Calculated properties

At the r2SCAN+rVV10 shifted to the HSE06 gap level, C9H15NO4 (space group P-1) shows a n(0) of 1.64, an ε_∞ of 2.70, a real refractive index (589 nm) of 1.67, a birefringence Δn at long wavelengths of 0.213, a double refraction for 589 nm light of 0.244 and a V_d of 37.

At the r2SCAN+U shifted to the HSE06 gap level, Cr2(PO4)I (space group P21/c) shows a n(0) of 1.93, an ε_∞ of 3.73, a real refractive index (589 nm) of 1.98, a birefringence Δn at long wavelengths of 0.095, a double refraction for 589 nm light of 0.116 and a V_d of 25.

According to r2SCAN shifted to the HSE06 gap, wolframite-type InO4V (space group P2/c, no. 13) has a n(0) of 2.42, an ε_∞ of 5.85, a real refractive index (589 nm) of 2.57, a birefringence Δn at long wavelengths of 0.187, a double refraction for 589 nm light of 0.234 and a V_d of 12.

According to r2SCAN+rVV10 shifted to the HSE06 gap, GdKTe2 (space group R-3m, no. 166) has a n(0) of 2.51, an ε_∞ of 6.32, a real refractive index (589 nm) of 2.87, a birefringence Δn at long wavelengths of 0.186, a double refraction for 589 nm light of 0.395 and a threshold energy for direct absorption of 1 per micrometer of 2.33 eV.